First-principles data

[r2SCAN] Zr2RhIr (Cmcm): Vzz(Ir) = 19.6 ×10²¹ V/m², asymmetry parameter of the electric field gradient at Ir = 0.53, unsigned quadrupole coupling constant (QCC) of Ir = 386 MHz, highest NQR transition frequency for Ir = 202 MHz
[r2SCAN] tetragonal AlAuY₂ (P4/mmm): Vzz(Au) = 5.13 ×10²¹ V/m², asymmetry parameter of the electric field gradient at Au = 0.00, unsigned quadrupole coupling constant (QCC) of Au = 67.9 MHz, highest NQR transition frequency for Au = 34.0 MHz
[r2SCAN] monoclinic iridium diphosphide (IrP₂) (P2₁/c): Vzz(Ir) = 20.8 ×10²¹ V/m², asymmetry parameter of the electric field gradient at Ir = 0.75, unsigned quadrupole coupling constant (QCC) of Ir = 411 MHz, highest NQR transition frequency for Ir = 224 MHz
[r2SCAN+rVV10] monoclinic IrNb₂S₆ (C2/m): Vzz(Ir) = 11.3 ×10²¹ V/m², asymmetry parameter of the electric field gradient at Ir = 0.11, unsigned quadrupole coupling constant (QCC) of Ir = 222 MHz, highest NQR transition frequency for Ir = 111 MHz